DFT results

compound & space group & theory & magnetic moment per atom [μB per atom] \\
\hline
KNiUS4 & P21/m & r2SCAN & 0.0 \\
orthorhombic FeSb & Pmma & r²SCAN+rVV10 & 1.3 \\
V5Ru6Zn & Immm & r2SCAN & 0.2 \\
cubic MgMn$_{3}$F$_{8}$ & Pm-3m & r²SCAN+U & 0.0 \\
rhombohedral PuZn$_{3}$As$_{3}$ & R-3 & r2SCAN & 0.0 \\
monoclinic Ba$_{2}$AcPuO$_{6}$ & P2$_{1}$/c & r2SCAN & 0.0 \\
Cs4PtAs2 & R-3m & r²SCAN+rVV10 & 0.0 \\
Rb2Ce2NpS6 & C2/m & r²SCAN+rVV10 & 0.5 \\
orthorhombic ZnNpO$_{4}$ & Cmmm & r²SCAN+U & 0.0 \\
rhombohedral Cs$_{2}$Mn(CO$_{3}$)$_{2}$ & R-3m & r²SCAN+U & 0.0 \\
orthorhombic RbPtOsO$_{6}$ & Imma & r2SCAN & 0.1 \\
tetragonal Rh$_{2}$NiAl & P4/mmm & r2SCAN & 0.0 \\
β-TiCl3 & P63/mcm & r²SCAN+U+rVV10 & 0.0 \\
monoclinic WFe$_{2}$Ni$_{2}$ & C2/m & r2SCAN & 1.0 \\
orthorhombic Y$_{5}$CoTe$_{2}$ & Pnma & r²SCAN+rVV10 & 0.0 \\
tetragonal MnRh$_{3}$Ir$_{12}$ & P4/mmm & r2SCAN & 0.0 \\
triclinic Gd$_{5}$As$_{2}$O$_{10}$F & P1 & r2SCAN & 0.0 \\
Y2Co2SnGeC & Cm & r2SCAN & 0.0 \\
trigonal Nb$_{4}$V$_{2}$Mo$_{3}$ & P-3m1 & r2SCAN & 0.2 \\
hexagonal Sc$_{2}$Co$_{3}$Pt & P6$_{3}$/mmc & r2SCAN & 0.6 \\
tetragonal ZrNi$_{12}$ & I4/mmm & r2SCAN & 0.5 \\
Ce2PuTaN6 & P21/c & r2SCAN & 0.3 \\
orthorhombic LaCo$_{2}$SiC & Cmcm & r2SCAN & 0.0 \\
tetragonal Ba$_{5}$Y$_{8}$Mn$_{4}$O$_{21}$ & I4/m & r²SCAN+U & 0.0 \\
trigonal SrAgPuCl$_{6}$ & P-31c & r²SCAN+U & 0.6 \\
monoclinic K$_{2}$NaCu$_{2}$Cl$_{6}$ & C2/m & r²SCAN+U+rVV10 & 0.1 \\
trigonal Cr$_{4}$V$_{2}$O$_{9}$ & P-3c1 & r²SCAN+U & 0.0 \\
EuZrSi3O9 & P-6c2 & r2SCAN & 0.5 \\
tetragonal CeRh$_{2}$P$_{2}$ & P4/nmm & r2SCAN & 0.0 \\
rhombohedral Tl$_{2}$CaMnI$_{6}$ & R3 & r²SCAN+U+rVV10 & 0.0 \\
monoclinic Mn$_{3}$O$_{5}$F & C2/m & r²SCAN+U & 1.1 \\
monoclinic NaAlF$_{5}$ & C2/c & r2SCAN & 0.1 \\